reaction Ir(hfac)* + H* → Ir* + Hhfac* on Ir(211), Hhfac: hexafluoroacetylacetone (enol), hfac: hexafluoroacetylacetonate by rev-vdW-DF2 (remark: this method missed its lab check; the saddle is only one stage's, and another may be higher; DFT didn't follow the whole path) => activation barrier from the separately adsorbed reactants 1.69 eV
elementary step TiCl$_{4}$(ads) + H(ads) → TiCl$_{3}$(ads) + HCl(ads) on C54-TiSi$_{2}$(111) with Si termination by RPBE//rev-vdW-DF2 => activation barrier from the separately adsorbed reactants 0.98 eV
surface reaction CHCHCHCCHC(ads) + O(ads) → CCHCHCCHC(ads) + OH(ads) on Rh(111) by optB88-vdW//rev-vdW-DF2 (remark: the same calculation in rev-vdW-DF2 missed its lab check) => activation barrier from the separately adsorbed reactants 1.40 eV
the reaction Co(acac)* + O* → Co(CH3C(O)CHC(CH2)O)* + OH* on Co(0001), acac: acetylacetonate by r2SCAN+rVV10//rev-vdW-DF2 (remark: the same calculation in rev-vdW-DF2 missed its lab check; the barrier may be too low, as DFT didn't follow the whole path) => activation barrier from the separately adsorbed reactants 0.91 eV
the reaction RhCl(PF3)2* + AlI2* → Rh(PF3)2* + AlClI2* on Al/Rh-terminated RhAl(110) by rev-vdW-DF2 (remark: this method missed its lab check; a pose with a barely broken bond is lower; only an estimate, as no saddle converged; the top lies below the separated reactants or products) => activation barrier from the separately adsorbed reactants -0.35 eV
surface reaction CH$_{3}$OH(ads) + F(ads) → CH$_{3}$O(ads) + HF(ads) on Ru(0001) by r2SCAN+rVV10//rev-vdW-DF2 (remark: the same calculation in rev-vdW-DF2 missed its lab check; a lower minimum lies just before the saddle) => activation barrier from the separately adsorbed reactants 0.25 eV
surface reaction MoBr$_{2}$* + H* → MoBr* + HBr* on the Si-terminated Mo$_{3}$Si(110) surface by RPBE//rev-vdW-DF2 => activation barrier from the separately adsorbed reactants 1.00 eV
the reaction CHC(O)CC(C)O* + O* → CC(O)CC(C)O* + OH* on Mo(321) by rev-vdW-DF2 (remark: this method missed its lab check) => activation barrier from the separately adsorbed reactants 1.64 eV
the reaction Ta(N(CH3)2)4(NH2)* + H* → Ta(N(CH3)2)3(NH2)* + HN(CH3)2* on N-terminated ε-TaN(10-11) by r2SCAN+rVV10//rev-vdW-DF2 (remark: the same calculation in rev-vdW-DF2 missed its lab check; a much lower path may exist) => activation barrier from the separately adsorbed reactants 3.04 eV
step in which adsorbed Al(CH$_{3}$)$_{3}$ and adsorbed CuI react to give adsorbed Al(CH$_{3}$)$_{3}$I and adsorbed Cu on Al-terminated θ-CuAl$_{2}$(001) by optB88-vdW//rev-vdW-DF2 (remark: the same calculation in rev-vdW-DF2 missed its lab check; only an estimate, as no saddle converged; further bonds break past the saddle) => activation barrier from the separately adsorbed reactants 0.65 eV
surface reaction NH$_{2}$(ads) + O(ads) → NH(ads) + OH(ads) on Pt(111) by optB88-vdW//rev-vdW-DF2 (remark: the same calculation in rev-vdW-DF2 missed its lab check) => activation barrier from the separately adsorbed reactants 0.99 eV
reaction Ru(Me-amd)2* + H* → Ru(Me-amd)* + HMe-amd* on Al-terminated RuAl(100), HMe-amd: N,N'-dimethylacetamidine, Me-amd: N,N'-dimethylacetamidinate by RPBE//rev-vdW-DF2 (remark: only an estimate, as no saddle converged) => activation barrier from the separately adsorbed reactants 1.96 eV